[DFT-PBEsol] Al2Ti (space group Cmmm), under biaxial strain of -3% in the (100) plane: lowest optical phonon frequency at Γ (imaginary shown as negative) = 215.6 cm-1
[HSEsol] AlTiZn (space group P-6m2), in the unit cell of TiZnGa: lowest optical phonon frequency at Γ (imaginary shown as negative) = 104.5 cm-1
[DFT-HSE06] K2LiIrCl6 (space group I4/m), on the lattice of Rb2LiIrCl6: lowest optical phonon frequency at Γ (imaginary shown as negative) = -26.62 cm-1
[DFT-r2SCAN] AsB2P (space group P-4m2), at a pressure of 4 GPa: lowest optical phonon frequency at Γ (imaginary shown as negative) = 261.1 cm-1, lattice thermal conductivity at 300 K, averaged over x, y and z = 473.6 W m-1 K-1, κL (⊥ c, 300 K) = 506.5 W m-1 K-1, c-axis phonon thermal conductivity κph at T = 300 K = 407.8 W m-1 K-1, average lattice thermal conductivity of the isotopically pure crystal at 300 K = 509.7 W m-1 K-1
[PET-MAD-S 1.6 (machine-learned potential)] Cl4Fr2Ge (space group I4/mmm): lowest optical phonon frequency at Γ (imaginary shown as negative) = -52.95 cm-1
[DFT-r2SCAN] LiLu2O6Ta (space group P2_1/c): lowest optical phonon frequency at Γ (imaginary shown as negative) = 54.46 cm-1, mean high-frequency relative permittivity = 4.158, isotropically averaged refractive index n(λ → ∞) = 2.039
[DFT-PBEsol] Hf3Ti2In (space group Cmmm), at 6 GPa: lowest optical phonon frequency at Γ (imaginary shown as negative) = 104.5 cm-1
[WC] ordered ZnS0.25Se0.5Te0.25 (space group Pmm2): lowest optical phonon frequency at Γ (imaginary shown as negative) = 43.79 cm-1